DFT results

CaTi(SO4)3 (R3c) by DFT-r2SCAN => electron effective mass m* 7.60 m_0
rubidium gold hydride (Rb5AuH4) (C2/m, #12) by r2SCAN+rVV10 => electron effective mass m* 0.49 m_0